orthorhombic Li2Au [Immm, no. 71] by PBEsol (remark: doubtful) -> volume 15 Å³ per atom
rhombohedral In2AgCu2Pd3 [R3m, no. 160] by r2SCAN -> energy of formation -0.3 eV per atom
triclinic Ag2GeS3 [P1, no. 1] by PBEsol -> density of states within about 0.4 eV of the Fermi level 0.399 states/eV per atom, energy relative to the Imm2 order 99.73 meV/atom
CdSc4P4Se [R3m] by PBEsol -> energy of formation -0.8 eV per atom
NaBaAs [P-62m] by PBEsol -> density 4.404 g/cm³, mean distance to the nearest neighbour 3.166 Å, lattice constant a 8.044 Å, lattice constant c 4.749 Å, mean distance from the Na site to its 12 nearest neighbours 3.449 Å
tetragonal Ni7GeAs2 [I4/mmm, no. 139] by MS-B86bl -> energy of formation -0.3 eV per atom
orthorhombic Co2IrW [Cmcm, no. 63], (010) in-plane biaxial strain of -0.8% by r2SCAN -> net moment 0.4 μB per atom
monoclinic SbP [C2/m, no. 12] by PBEsol -> density of states within about 0.2 eV of the Fermi level 0.230 states/eV per atom, mean Fermi velocity 9.675 10⁵ m/s
orthorhombic PbGe2Si5 [Pmm2, no. 25], external pressure of 8 GPa by PBEsol (remark: doubtful) -> refractive index at 589 nm 5.074, extinction coefficient at 589 nm 0.754
orthorhombic Al3Ru4Nb [Cmmm, no. 65] by PET-MAD-S 1.6 (machine-learned potential) -> bulk modulus 201 GPa
FePd5Sb [P4/mmm] by AM05 -> net moment 0.0 μB per atom
CrAu2Ni [I-4m2], -3.6% uniaxial strain along [110] by MACE-MPA-0 (machine-learned potential) -> energy relative to the unstrained cell 12.02 meV/atom, uniaxial stress, positive in tension -7.432 GPa